{"formula": "film of bcc chromium(100) on orthorhombic silver thiophosphate (100)", "xc": "r²SCAN+rVV10", "remark": "this method failed a lab check: work of separation", "ideal work of separation [J/m^2]": 2.46}
{"formula": "β-Ga2O3/β-Al0.5In0.25Ga1.25O3 interface on β-Ga2O3(001)", "xc": "a dielectric-dependent hybrid+SOC", "remark": "this method failed a lab check: barrier for holes", "valence-band edge of β-Ga2O3 above that of β-Al0.5In0.25Ga1.25O3 [eV]": -0.0669}
{"formula": "cubic pyrochlore calcium pyrotantalate (100)/tetragonal thallium tetrafluoroaluminate (001) stack", "xc": "r²SCAN+rVV10 with HSE06 band edges", "valence-band edge of Ca2Ta2O7 above that of TlAlF4 [eV]": 1.59, "conduction-band edge of Ca2Ta2O7 above that of TlAlF4 [eV]": 0.0386}
{"formula": "film of orthorhombic platinum silicide (011) on fcc copper(111)", "xc": "r²SCAN+rVV10", "ideal work of separation [J/m^2]": 2.77, "minimum atom–atom distance between film and substrate [angstrom]": 2.21, "Φ(PtSi) − Φ(Cu) [eV]": 0.0969}
{"formula": "P-3m1 MgCl2(0001) on Fm-3m HfO2(111), fit 2", "xc": "r²SCAN+rVV10 with HSE06 band edges", "valence-band edge of MgCl2 above that of HfO2 [eV]": -1.18, "conduction-band edge of MgCl2 above that of HfO2 [eV]": 0.391}
{"formula": "film of hexagonal aluminum nitride (11-20) on monoclinic Y2MoO6(010)", "xc": "r²SCAN+rVV10", "ideal work of separation [J/m^2]": 2.87, "minimum atom–atom distance between film and substrate [angstrom]": 1.74, "interface dipole [eV]": -0.251}
{"formula": "hexagonal boron nitride (0001)/cubic gallium nitride (110) stack", "xc": "r²SCAN+rVV10 with HSE06 band edges", "valence-band edge of BN above that of GaN [eV]": -0.0668, "conduction-band edge of BN above that of GaN [eV]": 2.45}
{"formula": "film of trirutile-type magnesium tantalate (100) on cubic germanium telluride (100)", "xc": "r²SCAN+rVV10", "ideal work of separation [J/m^2]": 0.275, "minimum atom–atom distance between film and substrate [angstrom]": 2.79, "interface dipole [eV]": 0.216}
{"formula": "film of cubic lithium chloride (100) on tetragonal AlInAs2(001) [zincblende (100)]", "xc": "r²SCAN+rVV10", "ideal work of separation [J/m^2]": 0.264, "minimum atom–atom distance between film and substrate [angstrom]": 2.89, "interface dipole [eV]": -0.543}
{"formula": "indium arsenide/aluminum antimonide interface on GaSb(001)", "xc": "HSE06+SOC", "conduction-band edge of AlSb above that of InAs [eV]": 1.39, "valence-band edge of InAs above that of AlSb [eV]": -0.195, "theoretical band gap Eg of InAs [eV]": 0.263, "theoretical band gap Eg of AlSb [eV]": 1.46, "experimental value": "the interface of AlSb with InAs: conduction band offset 1.36 eV (AlSb's edge is the higher, 298 K); the interface of InAs with AlSb: valence band offset 0.11 eV (AlSb's edge is the higher, 300 K)"}
{"formula": "Ge0.875Sn0.125/Si0.78125Ge0.21875 on Si0.375Ge0.625(001)", "xc": "HSE06+SOC", "conduction-band edge of Si0.78125Ge0.21875 above that of Ge0.875Sn0.125 [eV]": -0.405, "valence-band edge of Ge0.875Sn0.125 above that of Si0.78125Ge0.21875 [eV]": 0.873, "theoretical band gap Eg of Si0.78125Ge0.21875 [eV]": 0.789}
{"formula": "Ag(111) on TiO2(101) (anatase structure)", "xc": "r²SCAN+rVV10", "equilibrium interface separation deq [angstrom]": 2.26}